Computed values

According to r2SCAN, Ba3Ga2TiO8 in P-3m1 has an electron mass (in the ab plane) of 3.2 m_e and an electron mass (along c) of 15 m_e.
At the r²SCAN+U level, La4NiAl3O12 in I4/mmm shows an electron mass (in the ab plane) of 8.8 m_e and an electron mass (along c) of 3.3 m_e.
At the r²SCAN+rVV10 level, MgCd2MnTe4 in Pmm2 shows an electron mass (along a) of 0.21 m_e, an electron mass (along b) of 0.22 m_e and an electron mass (along c) of 0.31 m_e.
At the r²SCAN+rVV10 level, C11H11N5O5 in P-1 shows an electron mass (at 17° from c) of 2.1 m_e and an electron mass (at 31° from the normal to the bc plane) of 11 m_e.
At the r²SCAN+U level, V3O4F2 in P21 shows an electron mass (along b) of 7.2 m_e, an electron mass (at 2° from [10−1]) of 12 m_e and an electron mass (at 20° from [101]) of 19 m_e.
According to r²SCAN+U, Mg30CrVO32 in P4/mmm has an electron mass (in the ab plane) of 16 m_e.
According to r²SCAN+rVV10, Sr2SiTe2Se2 in P21/m has an electron mass (along c) of 0.19 m_e, an electron mass (along b) of 1.1 m_e and an electron mass (normal to the bc plane) of 1.6 m_e.
According to r2SCAN, Sr3TeO4Br2 in Amm2 has an electron mass (along b) of 0.69 m_e, an electron mass (along a) of 0.82 m_e and an electron mass (along c) of 5.9 m_e.
According to r²SCAN+rVV10, C6H9ClN2 in P-1 has an electron mass (at 20° from b) of 0.88 m_e, an electron mass (at 23° from [1−11]) of 3.6 m_e and an electron mass (at 20° from the normal to the bc plane) of 16 m_e.
At the r²SCAN+rVV10 level, Cs2Sn2ICl5 in Amm2 shows an electron mass (along b) of 0.098 m_e, an electron mass (along a) of 1.6 m_e and an electron mass (along c) of 1.6 m_e.
According to r2SCAN, Rb5TcO4F2 in Amm2 has an electron mass (along b) of 0.63 m_e, an electron mass (along a) of 0.77 m_e and an electron mass (along c) of 0.80 m_e.
According to r²SCAN+rVV10, NaGeBr3 in R3c has an electron mass (in the ab plane) of 0.72 m_e and an electron mass (along c) of 0.61 m_e.